First-principles data

Task: estimate the r2SCAN and r2SCAN+rVV10 result for tetragonal Ca$_{4}$P$_{2}$Te (I$\bar{4}$2d, No. 122).
Answer: ordinary index of refraction n$_{o}$ (E ⊥ c) 2.755 and refractive index for polarisation parallel to the c-axis 2.771

Q: What does r²SCAN give for monoclinic GaInZnSe$_{2}$S$_{2}$ (C2, No. 5)?
A: The RI for light linearly polarised in the direction θ = 85° (from z), φ = 180° (from x) is 2.436, the n$_{b}$ is 2.455 and the RI for light linearly polarised in the direction θ = 5° (from z), φ = 0° (from x) is 2.473.

Q: What does r²SCAN give for DyAl3(BO3)4 (R32)?
A: The ordinary index of refraction n$_{o}$ (E ⊥ c) is 1.780 and the refractive index for polarisation parallel to the c-axis is 1.707.

Q: What does r2SCAN and r2SCAN+rVV10 give for orthorhombic Sr(OH)$_{2}$·H$_{2}$O (Pmc2$_{1}$, No. 26)?
A: The index of refraction for a-polarized light is 1.638, the n$_{b}$ is 1.615 and the refractive index for polarisation parallel to the c-axis is 1.591.

Q: What does r²SCAN give for orthorhombic RbIO$_{2}$F$_{2}$ (Pca2$_{1}$, No. 29)?
A: The index of refraction for a-polarized light is 1.619, the n$_{b}$ is 1.566 and the refractive index for polarisation parallel to the c-axis is 1.611.

Task: estimate the r²SCAN result for triclinic SrCaB$_{5}$O$_{9}$Cl·H$_{2}$O (P1, No. 1).
Answer: RI for light linearly polarised in the direction θ = 45° (from z), φ = 65° (from x) 1.651, RI for light linearly polarised in the direction θ = 46° (from z), φ = −103° (from x) 1.654 and RI for light linearly polarised in the direction θ = 84° (from z), φ = 161° (from x) 1.682

Q: What does r2SCAN and r2SCAN+rVV10 give for tetragonal GaCu$_{2}$BiSe$_{4}$ (I$\bar{4}$2m, No. 121)?
A: The ordinary index of refraction n$_{o}$ (E ⊥ c) is 3.335 and the refractive index for polarisation parallel to the c-axis is 3.126.

Task: estimate the r²SCAN result for tetragonal Au$_{2}$SrF$_{12}$ (P$\bar{4}$m2, No. 115).
Answer: ordinary index of refraction n$_{o}$ (E ⊥ c) 1.570 and refractive index for polarisation parallel to the c-axis 1.581

Q: What does r²SCAN give for LiBO2 (I-42d)?
A: The ordinary index of refraction n$_{o}$ (E ⊥ c) is 1.670 and the refractive index for polarisation parallel to the c-axis is 1.690.

Q: What does r²SCAN give for Rb2TiSi6O15 (Cc)?
A: The RI for light linearly polarised in the direction θ = 85° (from z), φ = 180° (from x) is 1.612, the n$_{b}$ is 1.620 and the RI for light linearly polarised in the direction θ = 5° (from z), φ = 0° (from x) is 1.641.

Task: estimate the r²SCAN result for orthorhombic ordered Mg$_{0.75}$Hg$_{0.25}$O (Pmn2$_{1}$, No. 31).
Answer: index of refraction for a-polarized light 1.949, n$_{b}$ 1.916 and refractive index for polarisation parallel to the c-axis 1.987

Q: What does r2SCAN and r2SCAN+rVV10 give for orthorhombic ordered Mg$_{0.5}$Hg$_{0.5}$Te (Pmn2$_{1}$, No. 31)?
A: The index of refraction for a-polarized light is 2.887, the n$_{b}$ is 2.750 and the refractive index for polarisation parallel to the c-axis is 2.759.